DFT results

cubic BAs | HSE06@PBE | calculated energy gap: 1.82 eV [measured: band gap 1.82 eV (zincblende)]
Nb-Re compound NbRe in Cmme | DFT-PBEsol | calculated energy gap: 0.00 eV [measured: NbRe (phase not stated): band gap 0 eV (a metal, no gap)]
GaAlSb2 in P-4m2, -1.2% biaxial strain in the (001) plane | HSE06@PBE | calculated energy gap: 0.97 eV
GaAl2AsN4 in I-42m | DFT-r2SCAN | calculated energy gap: 0.00 eV
hafnium zirconium niobium nitride (HfZrNb2N4) in Cmmm | DFT-HSE06 | calculated energy gap: 0.00 eV
ZrSiC2 in R3m | PBE0@PBE | calculated energy gap: 2.44 eV
YAlNAs in P3m1 | DFT-HSE06 | calculated energy gap: 2.43 eV
sphalerite-type CdSe, (111) biaxial strain, ε = +2.4% | rSCAN | calculated energy gap: 0.85 eV [measured: unstrained CdSe (sphalerite, F-43m): band gap 1.7 eV (300 K, direct)]